{"formula": "loss of PH3 from gas-phase W(CO)2(PH3)⁺ to form W(CO)2⁺", "xc": "ωB97M-V//ωB97X-D3(BJ)", "remark": "not checked against measurements; unsure, as CCSD(T) disagrees; a ground state's spin is unsure", "dissociation energy at 0 K [eV]": 2.08}
{"formula": "gaseous AlH2Et", "case": "name: ethyldihydridoaluminium", "xc": "ωB97M-V//ωB97X-D3(BJ)", "Al 3p character of the excess-electron orbital in the relaxed anion [%]": 78, "Al 3s character of the excess-electron orbital in the relaxed anion [%]": 10, "H 1s character of the excess-electron orbital in the relaxed anion [%]": 4, "RMS radius of the excess-electron orbital in the relaxed anion [Å]": 2.4}
{"formula": "splitting of Zn(OH)(H2O)2-OZn(OH)(H2O)2 at the Zn-O linkage by aqueous HF etchant (cluster model for IGZO, ITO and other In, Ga, Zn or Sn oxides)", "case": "3 extra explicit H2O, [etchant] = 1 M, incoming ligand coordinates to the metal first", "xc": "PBE0-D3(BJ)/SMD//B3LYP-D4", "remark": "this method missed its lab check; the change with temperature is unreliable; the metal has fewer neighbors than in many solids, so may react far more easily than its film; the metal may hold too few waters; ωB97M-V's barriers on metals are below measured ones; forms with a further bridge, which can be much lower, were left out", "per-bond log10 TST rate (rate in s⁻¹) for 1 M etchant at T = 80 °C": 6.4}
{"formula": "gaseous AlMeBr", "case": "name: bromo(methyl)aluminium", "xc": "PBE0-D3(BJ)//ωB97X-D3(BJ)", "remark": "not checked against measurements", "vertical IE [eV]": 7.80, "EA (vertical) [eV]": 1.11, "adiabatic electron affinity (EA_a) [eV]": 1.52, "vertical electron detachment energy of the anion [eV]": 1.89}
{"formula": "a shorted capacitor of tetragonal (P4mm) PbZr0.5Ti0.5O3 (001) between SrO-ended SrNbO3(001) electrodes", "case": "17 cation planes thick, ending in (Zr,Ti)O2, ordered alloy, cubic perovskite SrNbO3 strained to fit the film, abrupt single-domain model, planes counted from the interface that the polarization points away from", "xc": "r2SCAN+rVV10", "remark": "not checked against measurements", "Bader charge averaged over the cations in cation plane 7 [e]": 2.46, "Bader charge averaged over the cations in cation plane 8 [e]": 1.40, "Bader charge averaged over the cations in cation plane 9 [e]": 2.46, "Bader charge averaged over the cations in cation plane 10 [e]": 1.40, "Bader charge averaged over the cations in cation plane 11 [e]": 2.46, "Bader charge averaged over the cations in cation plane 12 [e]": 1.40}
{"formula": "a free-standing (10-10) film of 12 cation layers cut from α (corundum, R-3c) Al2O3", "case": "indexed on a 4.8 × 4.8 × 13.0 Å cell, with 3 H2O taken up on each face per 62 Å² cell", "xc": "r2SCAN+rVV10", "remark": "not checked against measurements", "average bond length d_avg between surface OH and its 2 coordinating cations [Å]": 1.87, "mean QTAIM charge of surface OH with 2 nearest-neighbour cations [e]": -0.86, "average bond length d_avg between surface OH and its 3 coordinating cations [Å]": 1.99, "mean QTAIM charge of surface OH with 3 nearest-neighbour cations [e]": -0.88}
{"formula": "OH-covered Mo(111)", "case": "simulation cell of 1.2 nm² in the surface plane", "xc": "r2SCAN+rVV10//rev-vdW-DF2", "remark": "at best metastable in rev-vdW-DF2", "mean formation energy per adsorbate at 13.3 per nm², against H2O(g) and H2(g) [eV]": -1.25}
{"formula": "LuCuSn", "sg": "P63/mmc", "case": "structure optimized with r2SCAN", "xc": "HSE06", "ρ₀λ product along a (constant mean free path approximation) [×10⁻¹⁶ Ω m²]": 22.5, "(ρ₀λ)_c, constant mean free path [×10⁻¹⁶ Ω m²]": 36.9, "resistivity-mean free path product ρλ in the constant-λ approximation (from the orientationally averaged conductivity) [×10⁻¹⁶ Ω m²]": 25.8}
{"formula": "Ru (10-10), bare", "case": "aniline adsorbed, lateral cell area: 0.92 nm²", "xc": "RPBE//r2SCAN+rVV10", "remark": "not checked against measurements; its electronic state is in doubt; r2SCAN+rVV10's magnetism here may be an artefact", "energy change on adsorption of the intact molecule (negative if bound) [eV]": -0.76}
{"formula": "Zn(C2H5)2F* + WF5* → W(C2H5)F5* + Zn(C2H5)F* on W(110)", "xc": "harmonic transition-state theory on RPBE//rev-vdW-DF2", "remark": "an adsorbate has partly split; a reactant or product has no intact minimum; further bonds break past the saddle", "log10 of the site-normalized forward rate constant in s⁻¹ at unit coverages, 200 °C": -1.2, "log10 of the site-normalized forward rate constant in s⁻¹ at unit coverages, 300 °C": 1.2, "log10 of the site-normalized forward rate constant in s⁻¹ at unit coverages, 400 °C": 2.9}
{"formula": "bare Cu(111)", "case": "Cl atom (bonded to 3 Cu of the surface) of the adsorbed product of the step HfCl4 → HfCl3* + Cl*, coverage 1.14 per nm²", "xc": "r2SCAN ΔSCF on r2SCAN+rVV10 geometries", "remark": "its lab check passed, but had no case like this; the product may have lower forms", "binding energy of the Cl 2p3/2 photoemission line (zero at the Fermi level, calibrated using one measured line) [eV]": 198.31}
{"formula": "oxygen vacancy (V_O) in the vicinity of the Si4O5N2/Si(001) interface", "case": "layer: amorphous Si4O5N2, distance from interface 1: 2.8 Å, bonded atoms: 2 Si", "xc": "r2SCAN", "remark": "one site in one model; shallow levels aren't counted; includes a wider rearrangement of the stack", "single stable charge state over the full range of EF in the Si gap [e]": 0.00}
{"formula": "the gas-phase dissociation P2 → P + P", "case": "parent molecule: diphosphorus", "xc": "r2SCAN-D4//ωB97X-D3(BJ)", "remark": "not checked against measurements", "BDE(0 K) [eV]": 4.83}
{"formula": "ZrCl4 on Si(100)-(2×1) with each dimer atom capped by a single Cl", "case": "intact molecule, surface coverage 0.85 nm^-2", "xc": "CCSD(T)-corrected RPA+rSE//r2SCAN+rVV10", "remark": "not checked against measurements", "adsorption energy (negative if bound) [eV]": -0.36}
{"formula": "SiBr2I2 on the Si-terminated (110) surface of Mo3Si", "xc": "detailed balance with unit sticking on optB88-vdW//rev-vdW-DF2", "remark": "the same calculation in rev-vdW-DF2 missed its lab check on binding energies", "base-10 logarithm of the desorption rate constant in s⁻¹ at 200 °C": -6.7, "base-10 logarithm of the desorption rate constant in s⁻¹ at 300 °C": -2.5, "base-10 logarithm of the desorption rate constant in s⁻¹ at 400 °C": 0.4}
{"formula": "V_O defect in amorphous Ga-Zn oxide, Ga/Zn = 1/5", "case": "realization no. 6 of the 150-atom cell, electron chemical potential at the CBM, atomic reference ½O2", "xc": "HISS", "remark": "a learned potential made the glass; not checked against measurements; corrected for the glass's own relaxation", "combined formation (lowest) and long-range migration energy, E_f + Eb, in the +2 charge state [eV]": 4.91}